## ZnGaInO4 (space group P2/m), F on the O site, Ga and Zn ordered in rows, charge +1, on the O site with 1 Zn at 1.98 Å and 3 In at 2.15 to 2.17 Å, atom: O with 1 Zn at 2.02 Å and 3 In at 2.13 to 2.19 Å, 2.8 Å from the defect
r2SCAN ΔSCF results
remark: such values missed their lab check
ΔE_B(O 1s) relative to the same site in the perfect lattice: 0.58 eV
O 1s core-level shift with respect to the site-averaged pristine bulk value: 0.35 eV
O 1s BE shift due to initial-state effects, relative to the same lattice site in the pristine bulk: 0.59 eV
screening contribution to the O 1s binding-energy shift with respect to the corresponding site in the pristine crystal: -0.01 eV

## (101)-oriented α-cristobalite SiO2 with 4.9 × 10¹⁴ surface Si-CH3 groups/cm², O atom (in O2; bonded to O, and to C of the surface) of reacted O2 (turned into CH3O2 (with CH3 from the slab, on Si)), areal coverage of 0.61 per square nanometer
PBEsol ΔSCF on r2SCAN+rVV10 geometries results
remark: not checked against measurements; other products may be lower; less sure, as electrons probably drifted into a level that the hole pulls down
E_B(O 1s) − E_B(O 1s of O bonded to 2 H in gas-phase H2O): -1.03 eV